## orthorhombic SBT [Cmc2₁, no. 36], P replacing Bi
DD-RSH-CAM results
nearest-neighbour P–O distance, charge state +2: 1.52 Å
displacement of P from the lattice site in charge state +2: 0.70 Å
nearest-neighbour P–O distance, charge state 0: 1.48 Å
displacement of P from the lattice site in charge state 0: 0.71 Å

## cubic scandium(III) oxide [Ia3̄, no. 206], P replacing O
HSE results
nearest-neighbour P–O distance, charge state +7: 1.52 Å
displacement of P from the lattice site in charge state +7: 2.19 Å